DFT results

## Ti5NbC2N4 (space group P3m1, #156), neutral antisite Nb on the Ti sublattice (site 4 of 5), 48-atom cell, from the pure elements
PET-OMAD-S (machine-learned potential) results
formation energy E_f: 1.42 eV